| formula | system | theory | remark | result |
|---|---|---|---|---|
| O vacancy with 2 neighboring O replaced by 2 N, near the a-Al2O3/a-InGaZnO4 interface | 0.6 Å into the a-Al2O3 from interface 1 | DFT (r2SCAN) | one site in one model; a nearby site is lower; a lower state of another sort isn't counted; the defect moves or rebonds away from this site; includes a wider rearrangement of the stack; the same calculation in HSE06 missed its lab check | trap energy ET − EV for the +4/+1 transition, with respect to the a-InGaZnO4 valence band 0.85 eV; trap energy ET − EV for the +4/0 transition, with respect to the a-InGaZnO4 valence band 0.88 eV |
| interstitial O near the interface of amorphous SiO2 on amorphous InGaZnO4 | 1.1 Å into the amorphous InGaZnO4 from interface 2, bonded to 3 In at charge +2, bonded to 1 Ga + 2 Zn at charge -2 | TASK | one site in one model; a metastable level in HSE06; the glass itself may hold the carrier; the defect moves or rebonds away from this site; the same calculation in HSE06 missed its lab check | trap energy ET − EV for the 0/-1 transition, with respect to the a-InGaZnO4 valence band 0.83 eV |